| crystal | symmetry | case | theory | remark | surface energy [J/m²] |
|---|---|---|---|---|---|
| cubic perovskite CsCdBr3(211) surface | Pm-3m | - | r2SCAN+rVV10 | - | 0.3 |
| Fe3Si | Pm-3n | (310) surface | r²SCAN | - | 2.3 |
| Ga4SbSi3P3N12(111) surface | P-43n | - | r²SCAN | may be polar | 2.2 |
| Dy3PbB | Pm-3m | (210) surface | r²SCAN | - | 1.4 |
| CsTlGe2Te4(010) surface | P21/c | - | r2SCAN+rVV10 | - | 0.3 |
| FeSeS(001) surface | Pbca | NSP calculation | r2SCAN+rVV10 | - | 1.2 |
| AgCd3(001) surface | Pmmn | - | r²SCAN | - | 0.6 |
| WSbI(11-28) surface | P63mc | - | r2SCAN+rVV10 | perhaps lowered by a distortion | 0.3 |
| HgSe2(511) surface | Pa-3 | - | r2SCAN+rVV10 | perhaps lowered by a distortion | 0.3 |
| PtTe4(120) surface | P4/m | - | r2SCAN+rVV10 | perhaps lowered by a distortion | 0.3 |
| Mo16S31 | R3m | (10-14) surface | r2SCAN+rVV10 | may be polar | 0.9 |
| RuB(10-11) surface | P63/mmc | - | r²SCAN | - | 2.3 |
| BaAlON(100) surface | Pbca | - | r2SCAN+rVV10 | - | 1.2 |
| LuNiC2(010) surface | Cm | NSP calculation | r²SCAN | - | 2.0 |
| InAl4P5 | I-4 | (312) surface | r2SCAN+rVV10 | - | 1.1 |
| Ba2Pd | I41/amd | (001) surface | r²SCAN | - | 0.4 |